DFT results

When an interstitial tantalum atom (Taᵢ) in monoclinic HfO₂ (P2₁/c, no. 14) (charge -2, spin 1/2, about C1 symmetry, nucleus: Ta with 5 O at 2.12 to 2.22 Å and 3 Hf at 2.56 to 2.84 Å, part of the defect and with the most spin) is calculated with HSE06 (remark: transition-metal guests' couplings missed their lab check; this charge is never the stable one; much of the isotropic part may be the PAW potential's error; the PAW potential made test molecules' isotropic parts too large; the orbital term is left out, and may be large; the isotropic part lacks core polarization; in a test radical the isotropic part was over 25% off the all-electron value), the A_iso(¹⁸¹Ta) is 162 MHz. When interstitial Ta in β-Si3N4 (P63/m) (charge -2, spin 1/2, about C1 symmetry, nucleus: Ta with 5 N at 2.39 to 2.69 Å and 3 Si at 2.46 to 2.70 Å, part of the defect and with the most spin) is calculated with PBEsol on HSE06 geometries (remark: transition-metal guests' couplings missed their lab check; a lower, rearranged state exists; much of the isotropic part may be the PAW potential's error; the PAW potential made test molecules' isotropic parts too large; the orbital term is left out, and may be large; the isotropic part lacks core polarization), the A_iso(¹⁸¹Ta) is 842 MHz.